When trigonal ordered Sn₀.₅Ge₀.₅Te₂ (P3̄m1) is calculated with vdW-DF-C09, the formation energy per atom is -0.1 eV atom⁻¹.

We ran PBE on tetragonal NiCoRuSi₆ (I4mm) and found that its lattice parameter a is 3.818 Å, its lattice parameter c is 16.95 Å, its ρ_calc is 5.202 g/cm3 and its average nearest-neighbour interatomic distance is 2.343 Å.

When CaF2 (Fm-3m) (-3% biaxial strain in the (001) plane) is calculated with PBE, the calculated band-gap energy is 7.5 eV. When unstrained CaF2 (Fm-3m) is measured, the band gap is 12.0 eV (298 K).

We ran PET-OMat-S (machine-learned potential) on orthorhombic Ta₃HfCN₃ (Amm2) and found that its K_0 is 296 GPa.